DFT results

With r2SCAN+rVV10, we obtain for Fr$_2$AuSbCl$_6$ (space group Fm$\bar{3}$m) a mean Bader charge on francium atoms of 0.89 e, a mean Bader charge on gold atoms of 0.51 e, a mean Bader charge on antimony atoms of 1.60 e and a mean Bader charge on chlorine atoms of -0.65 e. Calculations on Ba$_2$Pt$_2$Zn (space group Fdd2) with r2SCAN yield a CIE 1976 lightness of 71, a CIELAB a* of 4, a CIELAB yellow-blue coordinate b* of 4 and a C* of 6. With r2SCAN, we obtain for CuMgScSe3 (space group Cmcm) a shortest Cu–Se bond length of 2.39 Å, a shortest Sc–Se bond length of 2.69 Å and a shortest Mg–Se bond length of 2.81 Å. With r2SCAN, we obtain for Ca$_2$Pd$_5$Zn$_4$ (space group Fmmm) a V/N of 18.6 Å3/atom. Calculations on alfredopetrovite (Al$_2$(SeO$_3$)$_3$·6H$_2$O) with r2SCAN+rVV10 yield a shortest H–O bond length of 0.99 Å, a shortest Se–O bond length of 1.67 Å and a shortest Al–O bond length of 1.89 Å. With r2SCAN, we obtain for Sm2Tl (space group Pmmn) a total spin moment without the 4f contribution (with SOC) of 0.95 μB per formula unit. With r2SCAN+U, we obtain for Li$_7$UO$_6$ (space group R3) a V/N of 10.2 Å3/atom. Calculations on Li$_4$ZrRuO$_6$ (space group C2) with r2SCAN yield a magnetization M of 0.00 μ_B/atom. With r2SCAN, we obtain for La$_2$NiAs$_2$ (space group P6$_3$/mmc) a V/N of 24.1 Å3/atom. Calculations on K$_3$Bi$_2$NpTe$_6$ (space group C2/m) with r2SCAN+rVV10 yield a shortest Bi–Te bond length of 3.16 Å, a shortest Np–Te bond length of 3.18 Å and a shortest K–Te bond length of 3.49 Å. Calculations on HfZrNiIr (space group F-43m) with r2SCAN yield a mean atoms-in-molecules (AIM) basin volume for Hf of 13.5 Å^3, a mean atoms-in-molecules (AIM) basin volume for Zr of 13.2 Å^3, a mean atoms-in-molecules (AIM) basin volume for Ni of 16.1 Å^3 and a mean atoms-in-molecules (AIM) basin volume for Ir of 25.0 Å^3. Calculations on La$_2$AlSi (space group P2$_1$/m) with r2SCAN yield a maximum sphere-projected spin moment of 0.17 μB. With r2SCAN, we obtain for La4Al5Br2 (space group Cmmm) a Br 4p electron count per atom (filled states) of 5.3 and an E$_F$-referenced center of mass of the occupied Br 4p partial DOS of -5.26 eV. With r2SCAN+rVV10, we obtain for K2Cu2PdCl6 (space group C2/m) an absolute value of the nuclear quadrupole coupling constant of copper of 55.3 MHz and a highest nuclear quadrupole resonance frequency of copper of 27.9 MHz. With r2SCAN, we obtain for Sr$_3$GaAl$_3$ (space group C2/m) a σ$_{abs}$/V for a small spherical nanoparticle in water at λ = 400–700 nm of 19 μm²/μm³ and a σ$_{abs}$/V for a small spherical nanoparticle in water at λ = 700–1350 nm of 7.0 μm²/μm³. With r2SCAN, we obtain for SrMgAu2 (space group Pnma) an absolute value of the nuclear quadrupole coupling constant of magnesium of 3.79 MHz and a highest nuclear quadrupole resonance frequency of magnesium of 1.08 MHz. With r2SCAN+U, we obtain for BaCrSbO$_6$ (space group P312) an in-plane (ab) hole effective mass of 6.2 mₑ and a hole effective mass along the c axis of 7.2 mₑ. Calculations on La$_8$PdCu$_2$ (space group C2/m) with r2SCAN yield a V/N of 30.0 Å3/atom. Calculations on SrY2Rh9 (space group R-3m) with r2SCAN yield an unscreened Drude ħω_p of 3.58 eV, a lowest of the three principal unscreened plasma energies of 3.06 eV, a lowest-energy plasmon of 9.80 eV, a −ε′/ε″ (633 nm) of 0.46, a solar absorptance α$_s$ (opaque) of 32 % and a VLT (10 nm film) of 18 %. With r2SCAN, we obtain for Ba$_2$Sr$_2$Ga$_3$ (space group C2/m) a hyperbolic bandwidth of 0.00 eV and a mean imaginary part of the interband dielectric function from 800 to 2500 nm of 30. With r2SCAN, we obtain for CaNd$_2$S$_2$F$_4$ (space group I4/mmm) a V/N of 16.5 Å3/atom. With r2SCAN, we obtain for CaRh2GaGe (space group P4/nmm) a Ge 4s electron count per atom (filled states) of 1.4, an E$_F$-referenced center of mass of the occupied Ge 4s partial DOS of -9.46 eV, a Ge 4p electron count per atom (filled states) of 2.9 and an E$_F$-referenced center of mass of the occupied Ge 4p partial DOS of -3.70 eV. Calculations on MgCo2SbO6 (space group R3) with r2SCAN+U shifted to the HSE06 gap yield a long-wavelength index of refraction of 2.07, an electronic contribution to the dielectric constant of 4.28, a n at 589 nm of 2.14, a long-wavelength birefringence of 0.057, a birefringence (λ = 589 nm) of 0.064 and an Abbe's number of 21. Calculations on Ti$_4$Al$_2$ON (space group P$\bar{3}$m1) with r2SCAN yield a principal component of the electric field gradient at the aluminum site of -3.85 ×10²¹ V/m², an EFG asymmetry parameter η at the Al site of 0.00, an absolute value of the nuclear quadrupole coupling constant of aluminum of 13.7 MHz, a highest nuclear quadrupole resonance frequency of aluminum of 4.10 MHz, a principal component of the electric field gradient at the oxygen site of -0.71 ×10²¹ V/m² and an EFG asymmetry parameter η at the O site of 0.00. Calculations on BaAg$_{10}$Zn$_2$ (space group Fmmm) with r2SCAN yield a ρλ figure of merit along the worst transport axis of 17.6 ×10⁻¹⁶ Ω m². Calculations on Zn4MnOS4 (space group Cm) with r2SCAN yield a shortest Zn–O bond length of 1.98 Å, a shortest Zn–S bond length of 2.32 Å and a shortest Mn–S bond length of 2.36 Å. Calculations on Zr$_6$NiS$_2$ (space group P$\bar{6}$2m) with r2SCAN yield a DOS(E$_F$) of 0.52 per eV per atom. With r2SCAN, we obtain for monoclinic Gd$_2$WO$_6$ a C$_{46}$ of 12.2 GPa. Calculations on Li$_2$Yb$_5$O$_4$(BO$_3$)$_3$ (space group P2$_1$/m) with r2SCAN yield an effective hole mass parallel to b of 6.4 mₑ. With r2SCAN+rVV10 shifted to the HSE06 gap, we obtain for KLi$_2$YCl$_6$ (space group R3) a refractive index for 589 nm light polarised normal to the c axis of 1.72 and a RI at 589 nm (along c) of 1.71. With r2SCAN, we obtain for Y$_3$Sc (space group P6$_3$/mmc) a mean Bader charge on yttrium atoms of 0.33 e and a mean Bader charge on scandium atoms of -0.81 e. Calculations on the 99Ru Mössbauer effect in Y$_2$TaRu$_3$ (space group Cmmm) with r2SCAN yield a mean isomer shift δ with respect to metallic ruthenium of -0.12 mm/s.